Computed values

At the r²SCAN level, BaV3Au [P4/nmm] shows a maximum local magnetic moment of 1.88 Bohr magnetons, a saturation magnetization of 0.00 T and a magnitude of the spin polarization at the Fermi level of 0.00 %. According to r²SCAN, ZrNb3Mn6Fe2 [P3m1] has a maximum local magnetic moment of 2.54 Bohr magnetons, a saturation magnetization of 0.00 T and a magnitude of the spin polarization at the Fermi level of 0.00 %. According to r²SCAN, Y2MnNi2Ge5 [Ibam] has a maximum local magnetic moment of 3.12 Bohr magnetons, a saturation magnetization of 0.00 T, a magnitude of the spin polarization at the Fermi level of 0.00 % and an E(lowest non-FM order) − E(FM) of -8 meV per magnetic atom. According to r²SCAN, Nb2V5Cu3 [P-3m1] has a maximum local magnetic moment of 1.52 Bohr magnetons, a saturation magnetization of 0.01 T and a magnitude of the spin polarization at the Fermi level of 3 %. According to r²SCAN, Cr2Au2C [P-3m1] has a maximum local magnetic moment of 2.18 Bohr magnetons, a saturation magnetization of 0.00 T, a magnitude of the spin polarization at the Fermi level of 0.00 % and an E(lowest non-FM order) − E(FM) of -228.6 meV per magnetic atom. According to r²SCAN, SrMnN2 [P21/c] has a maximum local magnetic moment of 1.92 Bohr magnetons, a saturation magnetization of 0.00 T, a magnitude of the spin polarization at the Fermi level of 0.00 % and an E(lowest non-FM order) − E(FM) of -99 meV per magnetic atom. At the r2SCAN+rVV10 level, Ag2CuPO4 [C2/c] (remark: the magnetic order is undecided) shows a maximum local magnetic moment of 0.66 Bohr magnetons, a saturation magnetization of 0.11 T, a magnitude of the spin polarization at the Fermi level of 63 % and an E(lowest non-FM order) − E(FM) of 0.0 meV per magnetic atom. According to r2SCAN+U, NiAl3O6 [P1] has a maximum local magnetic moment of 1.00 Bohr magnetons, a saturation magnetization of 0.13 T and an E(lowest non-FM order) − E(FM) of 1 meV per magnetic atom.